Computed values

| compound | space group | case | theory | remark | result |
|---|---|---|---|---|---|
| triclinic CaGe2O5 | - | niobium on the calcium site, with 16.7% niobium | r2SCAN meta-GGA | doubtful: the result may have an error that comes from the set-up or the analysis | ⟨d⟩ from the doped site to its 8 NNs 2.399 Å |
| cubic SrCa3Mg | Pm-3m, cubic | zinc on the magnesium site, on 1 of 6 sublattice sites | r2SCAN meta-GGA | - | ⟨d⟩ from the doped site to its 8 NNs 3.332 Å; volume change per atom -1.888 % |
| Heusler NbCo2Al | Fm-3m, cubic | cadmium on the cobalt site, with 25% cadmium | GGA-PBEsol | - | ⟨d⟩ from the doped site to its 8 NNs 2.748 Å; volume change per atom 9.871 % |
| monoclinic HCuTlSeO5 | P21/m, monoclinic | tin on the thallium site, on 1 of 4 sublattice sites | rVV10 | not the ground state | ⟨d⟩ from the doped site to its 8 NNs 2.700 Å; volume change per atom -0.287 % |
| c-Zr3N4 | I-43d | Rh substituting for Zr, 16.7% Rh | r2SCAN meta-GGA | - | ⟨d⟩ from the doped site to its 8 NNs 2.324 Å; volume change per atom 1.705 % |
| monoclinic HgIn2PbCl4 | C2/m, monoclinic | cadmium on the indium site, on 1 of 6 sublattice sites | r2SCAN meta-GGA | doubtful: the result may have an error that comes from the set-up or the analysis | ⟨d⟩ from the doped site to its 8 NNs 3.154 Å |
| tetragonal La2SbTe3 | P4/nmm, tetragonal | phosphorus on the tellurium site (site 1 of 3), with 16.7% phosphorus | r2SCAN meta-GGA | doubtful: the cell's symmetry or starting geometry may have kept it from a lower structure | ⟨d⟩ from the doped site to its 8 NNs 3.208 Å |
| tetragonal yttrium vanadate (YVO4) | I41/amd, tetragonal | iridium on the yttrium site, on 1 of 6 sublattice sites | GGA-PBEsol | doubtful: a label or description may not fit the structure that was computed | ⟨d⟩ from the doped site to its 8 NNs 2.240 Å |
| triclinic Cs2Hg3I8 | P1, triclinic | strontium on the cesium site, on 1 of 4 sublattice sites | r2SCAN meta-GGA | - | ⟨d⟩ from the doped site to its 8 NNs 3.579 Å; volume change per atom -1.317 % |
| cubic Fe3Ge | Fm-3m, cubic | silver on the iron site (next to 4 Fe and 4 Ge), with 16.7% silver | GGA-PBEsol | - | ⟨d⟩ from the doped site to its 8 NNs 2.629 Å; volume change per atom 9.171 % |
| tetragonal strontium hafnium oxide | I4/mcm, tetragonal | cadmium on the strontium site, on 1 of 8 sublattice sites | r2SCAN meta-GGA | doubtful: the cell's symmetry or starting geometry may have kept it from a lower structure | ⟨d⟩ from the doped site to its 8 NNs 2.725 Å |
| fluorite-type cobalt disilicide | Fm-3m, cubic | titanium on the cobalt site, on 1 of 8 sublattice sites | r2SCAN meta-GGA | - | ⟨d⟩ from the doped site to its 8 NNs 2.533 Å; volume change per atom 3.730 % |
| cubic chromium metal (Cr) | Im-3m, cubic | beryllium at a substitutional site, on 1 of 32 sublattice sites | r2SCAN meta-GGA | doubtful: the cells may be in different spin or electronic states, so their differences needn't come from the stated change | ⟨d⟩ from the doped site to its 8 NNs 2.461 Å |
| monoclinic Ba5Bi2O2 | C2/m, monoclinic | tin on the bismuth site, on 1 of 8 sublattice sites | r2SCAN meta-GGA | doubtful: the result may have an error that comes from the set-up or the analysis | ⟨d⟩ from the doped site to its 8 NNs 3.765 Å |
| tetragonal zircon BiVO4 | I41/amd | Ga substituting for Bi, 1 in 6 | HSE06 hybrid DFT | doubtful: the result may have an error that comes from the set-up or the analysis | ⟨d⟩ from the doped site to its 8 NNs 2.467 Å |
| hexagonal CsPbCO3F | P-6m2, hexagonal | thallium on the lead site, on 1 of 6 sublattice sites | r2SCAN meta-GGA | doubtful: the cell's symmetry or starting geometry may have kept it from a lower structure | ⟨d⟩ from the doped site to its 8 NNs 2.683 Å |
| cubic calcium difluoride (CaF2) | Fm-3m, cubic | nickel on the calcium site, on 1 of 8 sublattice sites | r2SCAN meta-GGA | doubtful: the cell's symmetry or starting geometry may have kept it from a lower structure | ⟨d⟩ from the doped site to its 8 NNs 2.240 Å |
| Fe2GaAl | Pm-3m | Ge substituting for Ga (site 1 of 2), 1 in 8 | r2SCAN meta-GGA | doubtful | ⟨d⟩ from the doped site to its 8 NNs 2.498 Å |
| breyite (CaSiO3) | P-1 | Zr substituting for Ca (site 2 of 3), 1 in 6 | r2SCAN meta-GGA | doubtful: the result may have an error that comes from the set-up or the analysis | ⟨d⟩ from the doped site to its 8 NNs 2.512 Å |
| tetragonal potassium tetrafluorobromate(III) (KBrF4) | I4/mcm, tetragonal | sodium on the potassium site, on 1 of 4 sublattice sites | r2SCAN meta-GGA | doubtful | ⟨d⟩ from the doped site to its 8 NNs 2.553 Å |
| tetragonal strontium molybdate(VI) | - | rhenium on the strontium site, on 1 of 4 sublattice sites | HSE06 hybrid DFT | - | ⟨d⟩ from the doped site to its 8 NNs 2.410 Å; volume change per atom -8.817 % |